DFT results

Task: estimate the GGA-PBEsol result for an In atom occupying a Zn lattice site (In(Zn)) in monoclinic Sr2ZnNSb (P2_1/m) (1 out of 8).
Answer: substitution energy 1.21 eV

Q: What does r²SCAN give for Al substituting for Si in Y3Co7Si2 (C2/m) (1 in 6)?
A: The substitution energy is 0.51 eV.

Q: What does GGA-PBEsol give for a C atom occupying a N lattice site (C(N)) in trigonal ScZrN (P3m1) (1 out of 9)?
A: The substitution energy is 2.25 eV.

Q: What does HSE06 give for W substituting for Mo in Zr2MoCu (Fm-3m) (1 in 8)?
A: The substitution energy is 0.51 eV.

Task: estimate the MACE-MPA-0 (machine-learned potential) result for an I atom occupying a Te lattice site (I(Te)) in cubic Na3TeF (Pm-3m) (1 out of 8).
Answer: substitution energy 0.19 eV

Q: What does PET-OMAD-S (machine-learned potential) give for a La atom occupying an Y lattice site (La(Y)) (8-fold site) in Mn5Si3-type Y5Si3 (1 out of 20)?
A: The substitution energy is 0.72 eV.

Task: estimate the BEEF-vdW result for Co substituting for Al (site 1 of 2) in D022 TiAl3 (I4/mmm) (1 in 27) (remark: doubtful: it includes the strain energy of another functional's geometry).
Answer: substitution energy 1.21 eV

Q: What does HSE06 give for an In atom occupying a Pb lattice site (In(Pb)) (site 1 of 8) in monoclinic Pb8S3Se3Te2 (Pm) (1 out of 16)?
A: The substitution energy is 0.71 eV.

Task: estimate the MS-PBEl result for a Te atom occupying a Cu lattice site (Te(Cu)) in stannite Cu2CdSnS4 (1 out of 8) (remark: doubtful: it includes the strain energy of another functional's geometry).
Answer: substitution energy 2.20 eV

Task: estimate the GGA-PBEsol result for a Zn atom occupying a Hg lattice site (Zn(Hg)) in orthorhombic Ag2HgSiS4 (Pmn2_1) (1 out of 4).
Answer: substitution energy -1.09 eV

Q: What does PBEsol+D3(BJ)-ATM give for a La atom occupying a Pu lattice site (La(Pu)) in cubic PuAl2 (Fd-3m) (1 out of 16)?
A: The substitution energy is -0.10 eV.

Task: estimate the PBEsol+D3(BJ) result for Ga substituting for Hg in AgCuHgGeTe4 (I-4) (1 in 5) (remark: doubtful: it includes the strain energy of another functional's geometry).
Answer: substitution energy -0.08 eV

Task: estimate the r²SCAN result for a Re atom occupying a Ta lattice site (Re(Ta)) in M'-type GdTaO4 (1 out of 4) (remark: doubtful: it includes the strain energy of another functional's geometry).
Answer: substitution energy 6.17 eV

Task: estimate the GGA-PBEsol result for Fe substituting for V (site 1 of 2) in V5MoSi2 (P-4m2) (1 in 20).
Answer: substitution energy -0.26 eV

Q: What does PET-OMAD-S (machine-learned potential) give for a Ge atom occupying a C lattice site (Ge(C)) (next to 1 Ti and 3 W) in trigonal WTiSiC3 (P3m1) (1 out of 12)?
A: The substitution energy is 1.57 eV.

Q: What does MACE-MPA-0 (machine-learned potential) give for Al substituting for Cd in Cs2Cd2AsBi (P4mm) (1 in 8)?
A: The substitution energy is 0.13 eV.

Q: What does GGA-PBEsol give for a Ge atom occupying a Si lattice site (Ge(Si)) in tetragonal AgCuZnSiTe4 (I-4) (1 out of 4)?
A: The substitution energy is 0.02 eV.

Task: estimate the OFR2 result for a Pb atom occupying an In lattice site (Pb(In)) in hexagonal Mg3In (P6_3/mmc) (1 out of 12) (remark: doubtful: it includes the strain energy of another functional's geometry).
Answer: substitution energy 0.14 eV

Task: estimate the GGA-PBEsol result for an As atom occupying an Au lattice site (As(Au)) in L12 Au3Cu (1 out of 24).
Answer: substitution energy 0.66 eV

Task: estimate the r²SCAN result for a Zn atom occupying an Ag lattice site (Zn(Ag)) (next to 9 Ag and 1 Sc) in tetragonal ScAg5 (P4/mmm) (1 out of 20).
Answer: substitution energy -0.08 eV

Q: What does r²SCAN give for a Zn atom occupying a Cu lattice site (Zn(Cu)) in trigonal YScCu2O4 (P-3m1) (1 out of 8) (remark: doubtful: it includes the strain energy of another functional's geometry)?
A: The substitution energy is 0.96 eV.

Q: What does LAK give for Pb substituting for Au in RbKAuP (P21/m) (1 in 8) (remark: doubtful: it includes the strain energy of another functional's geometry)?
A: The substitution energy is 2.16 eV.

Task: estimate the LDA result for a Nb atom occupying a Rh lattice site (Nb(Rh)) in CsCl-type RhIn (Pm-3m) (1 out of 16) (remark: doubtful: it includes the strain energy of another functional's geometry).
Answer: substitution energy 1.64 eV

Q: What does LAK give for Pb substituting for Na in RbNaS (P4/nmm) (1 in 8) (remark: doubtful: it includes the strain energy of another functional's geometry)?
A: The substitution energy is 3.31 eV.

Q: What does GGA-PBEsol give for Sc substituting for Zr in ZrMo2O8 (C2/c) (1 in 4)?
A: The substitution energy is 2.83 eV.

Task: estimate the r2SCAN+rVV10 result for In substituting for Ti in W2TiMoTe8 (Pmm2) (1 in 4).
Answer: substitution energy 3.16 eV

Q: What does r2SCAN+SOC give for a Ti atom occupying a Hf lattice site (Ti(Hf)) (next to 9 Au and 1 Pd) in tetragonal Hf2PdAu3 (P4mm) (1 out of 8) (remark: doubtful: it includes the strain energy of another functional's geometry)?
A: The substitution energy is 0.47 eV.

Q: What does vdW-DF give for a P atom occupying an O lattice site (P(O)) (next to 2 Ni) in cubic Y2Ni2O7 (Fd-3m) (1 out of 28) (remark: doubtful: it includes the strain energy of another functional's geometry)?
A: The substitution energy is 2.09 eV.

Q: What does PET-OMat-S (machine-learned potential) give for an In atom occupying an Al lattice site (In(Al)) in hexagonal LaAlGe (P6_3/mmc) (1 out of 12)?
A: The substitution energy is 0.48 eV.

Task: estimate the HSE06 result for Zr substituting for Al in B2 RuAl (Pm-3m) (1 in 16).
Answer: substitution energy -0.32 eV

Task: estimate the r²SCAN result for P substituting for N (next to 1 Hf and 5 Ti) in HfZr2Ti5N4 (Pmm2) (1 in 12).
Answer: substitution energy 2.15 eV

Task: estimate the r²SCAN result for a Lu atom occupying a Ba lattice site (Lu(Ba)) in monoclinic Ba2BiTaO6 (1 out of 6).
Answer: substitution energy 0.59 eV